Crystal	Case	Method	Remark	Result
diamond-cubic Ge	complex of a substitutional phosphorus impurity and an interstitial fluorine atom, at the experimental lattice parameters, charge state 0, C_3v symmetry	RPBE	the cell may be too small	length of the shortest F–Ge bond at the defect center in a supercell of 64 lattice sites with single-k-point sampling 2.154 Å; average distance between the defect P and its 3 neighbouring Ge atoms in a supercell of 64 lattice sites sampled at a single k-point 2.407 Å
fluorinated (110)-oriented rutile GeO2 with surface F densities of 5.6 nm⁻² (terminal) and 5.6 nm⁻² (bridging)	surface F atom (bonded to 2 Ge; 0.7 Å below the surface's top heavy atom; one of 6 alike)	r²SCAN+rVV10	-	bond distance R(F–Ge) 1.92 Å
pristine Cu(111)	F atom (bonded to Ge) of intact adsorbed GeF4, at a coverage of 1.14/nm²	r²SCAN+rVV10	at best metastable, as a reacted form is lower	bond distance R(F–Ge) 1.71 Å; height relative to the topmost heavy atom of the surface before adsorption 3.8 Å